First-principles data

Zr3TiN4 (I4/mmm), (100) surface, 11.2 Å film / vdW-DF2 (remark: doubtful: it includes the strain energy of another functional's geometry) / surface energy σ: 1.18 J/m²